{"compound": "amorphous In-Zn oxide (In:Zn = 2:1)", "system": "O atom (bonded to 2 In and 1 Zn; 3.43 Å from the defect) at an O vacancy holding one H (charge -1; as H on metal; the missing O was bonded to 3 In and 1 Zn; nearest metals In at 1.8 Å, In at 2.3 Å, Zn at 2.7 Å, In at 3.7 Å and In at 3.8 Å)", "method": "HSE06 on r2SCAN geometries", "remark": "such values missed their lab check; a learned potential made the glass; it may ionize in a larger cell; metals trap two of the electrons, and in HSE06 such forms are almost never as stable as charge +1", "¹⁷O C_Q [MHz]": 5.27}
{"compound": "H_fcc/Ru(0001) at θ_H = 1", "system": "O atom (bonded to S) of intact adsorbed SO2, coverage = 0.99/nm2", "method": "PBEsol ΔSCF on r2SCAN+rVV10 geometries", "remark": "not checked against measurements; a bond of the surface opens", "O 1s binding energy shift relative to O bonded to S in gas-phase SO2 (work function of the adsorbate-free surface added) [eV]": -4.70}
{"compound": "wurtzite GaN", "space_group": "P6_3mc, No. 186", "system": "substitutional beryllium on the gallium site complexed with substitutional zinc on the gallium site, charge -1, spin 1/2, about C1 symmetry, nucleus: Ga with 4 N at 1.93 to 1.96 Å, 1.96 Å from the atom with the most spin", "method": "PBEsol on HSE06 geometries", "⁶⁹Ga quadrupolar coupling constant CQ [MHz]": 5.88, "N↑ − N↓ in the atom's Voronoi cell [electrons]": 0.000}
{"compound": "a free-standing (0001) film of 7 cation layers cut from wurtzite (P63mc) GaN", "system": "2×2 cell, with 3 × (OH⁻ added on the positive face and H⁺ added on the negative face), doped with 1 Al for Ga per 35 Å² cell, dopants in the middle layers", "method": "PBEsol on r2SCAN+rVV10 geometries", "remark": "not checked against measurements", "solution energy (taking up wurtzite AlN and giving off wurtzite GaN) [eV per Al]": 0.039}
{"compound": "normal Si-O bond close to the Si(001)/Si4O5N2 interface", "system": "1.3 Å into the Si from interface 2, total charge 0, reaction: Si-O + H2 → Si-H + H-O", "method": "RPBE", "remark": "one path at one site in one model; not checked against measurements", "forward energy barrier [eV]": 1.08, "Ea,rev [eV]": 0.99, "EFS − EIS [eV]": 0.08}
{"compound": "CH3 adsorbed on the Ir(111) surface precovered with 3.9 × 10^14 CO/cm²", "system": "A = 1.03 nm²", "method": "rev-vdW-DF2", "adsorbate net charge from Bader charge analysis [e]": -0.10, "change in work function due to adsorption [eV]": -0.12, "wavenumber of the stiffest harmonic adsorbate mode [cm-1]": 3028}
{"compound": "Si2H6 decomposition (Si2H6* → 2 SiH3*) on Si-terminated tetragonal MoSi2(112) predosed with 16.9 F per nm²", "system": "A = 1.24 nm²", "method": "harmonic transition-state theory on rev-vdW-DF2", "remark": "this method missed its lab check on clean surfaces' barriers; the surface itself rearranges; the layer rearranges into a higher form than its reference, and a lower one may exist; the layer has a lower arrangement that the search missed; may include a further rebuilding of the surface; only an estimate, as no saddle converged", "300 °C reverse rate constant per site at unit coverages, log10(k/s⁻¹)": -9.7}
{"compound": "amorphous HfO2 on an amorphous InGaZn4O7 substrate", "system": "O atom (bonded to 1 Ga at 1.85 Å, 1 Zn at 2.02 Å and 2 In at 2.25 to 2.27 Å; 2.3 Å from the defect's centre; 3.2 Å into the amorphous InGaZn4O7 from the interface) at a Zn vacancy with added H (charge -1; 1.4 Å into the amorphous InGaZn4O7 from the interface) in a stack", "method": "r2SCAN ΔSCF on HSE06 geometries", "remark": "atoms' shifts narrowly missed their lab check; one small model of the interface; includes a wider rearrangement of the stack; the passivant doesn't stay bonded at the defect", "defect-induced shift in the O 1s binding energy of the same atom [eV]": 0.06}
{"compound": "2H-MoSe2", "space_group": "P6_3/mmc, No. 194", "system": "interstitial cobalt", "method": "r2SCAN+rVV10", "Q_Bader(Co), q = +1 [e]": 0.55, "Q_Bader(Co), q = 0 [e]": 0.36, "Q_Bader(Co), q = -1 [e]": 0.23}
{"compound": "sapphire (Al2O3)", "system": "substitutional zirconium on the aluminum site complexed with interstitial hydrogen, ground-state configuration in each charge state", "method": "DFT (r2SCAN)", "remark": "not checked against measurements", "defect relaxation volume for q = 0 [Å³]": 13.4, "rate of change of formation energy with (001) in-plane biaxial tensile strain at charge 0 [meV/%]": -442, "strain coefficient of the formation energy for uniaxial stress along [100], tension positive, charge state q = 0 [meV/%]": -156}
{"compound": "the aqueous cleavage of the Zn-Te bond of Zn(OH)(H2O)2-TeH (a cluster model of ZnTe) by HBr", "system": "3 further explicit waters, etchant at 1 mol/L, its parts already together, a path on which the metal first binds the new group", "method": "r2SCAN-D4/SMD//B3LYP-D4", "remark": "this method missed its lab check; includes the metal's uptake of water; the metal may hold too few waters", "relative Gibbs energy of the pre-reactive complex (25 °C, separated reactants as zero) [kJ/mol]": -56.4, "G(TS1) − G(separated reactants) for Zn–Br formation at 25 °C [kJ/mol]": -41.9, "ΔG of the intermediate vs. separated reactants (bond intact, new ligand other than H2O on the metal, 25 °C) [kJ/mol]": -72.3, "Gibbs energy at 25 °C of the second transition state, where the zinc–tellurium bond breaks, referenced to infinitely separated reactants [kJ/mol]": -22.9, "relative Gibbs energy of the post-reaction complex (25 °C, separated reactants as zero) [kJ/mol]": -33.6}
{"compound": "product complex of the gas-phase protolysis YCp3 + HCl → YCp2Cl + CpH", "system": "singlet state", "method": "ωB97X-D3(BJ)", "d(Y–C) for the bond broken by the reaction [Å]": 2.84, "MBO of the Y–C bond that breaks in the reaction": 0.31, "d(H–Cl) for the bond broken by the reaction [Å]": 2.93, "MBO of the H–Cl bond that breaks in the reaction": 0.00, "Y-Cl internuclear distance for the bond formed in going from reactants to products [Å]": 2.52, "Mayer bond order (MBO) of the Y–Cl bond created during the reaction": 0.94}
{"compound": "fourth intermediate in the aqueous cleavage of the Si-N bond of SiF3-NHSiH3 (a cluster model of silicon nitride) by H3PO4", "system": "4 further explicit waters, etchant at 1 mol/L, associative path; at this point: adduct", "method": "B3LYP-D4/C-PCM", "distance between the central Si and the leaving N [Å]": 1.962}
{"compound": "the reaction H2* + O* → OH* + H* on Si-terminated Mo3Si(110) precovered with 14.8 Si per nm²", "system": "1.35 nm² cell", "method": "rev-vdW-DF2", "remark": "this method missed its lab check on clean surfaces' barriers; the surface itself rearranges; the layer has a lower arrangement that the search missed; the barrier may be too high, as the path starts above the reactants' lowest state; a lower path, on which other bonds change too, may exist", "activation energy Ea (reference: reactants adsorbed separately) [eV]": 2.00, "activation barrier for the back reaction starting from separately adsorbed products [eV]": 1.49}
{"compound": "SiH2Cl adsorbed on Ni/Si-terminated NiSi(111) precovered with 8.6 CO per nm²", "system": "1.16 nm² cell", "method": "rev-vdW-DF2", "remark": "the layer rearranges into a higher form than its reference, and a lower one may exist", "adsorbate net charge from Bader charge analysis [e]": 0.10, "change in work function due to adsorption [eV]": 0.03, "wavenumber of the stiffest harmonic adsorbate mode [cm-1]": 2186}
{"compound": "pristine Au(111)", "system": "ordered monolayer of the carboxylic acid C8H8O2 (R-COOH → RCOO* + ½ H2, R = benzyl)", "method": "r2SCAN+rVV10 on rev-vdW-DF2 geometries", "remark": "not checked against measurements; without the herringbone reconstruction; a small difference, which magnifies errors", "differential reaction energy per molecule from 3.43 to 3.92 molecules/nm² (negative = favorable) [eV]": -0.1, "differential reaction energy per molecule from 3.92 to 4.58 molecules/nm² (negative = favorable) [eV]": 0.5}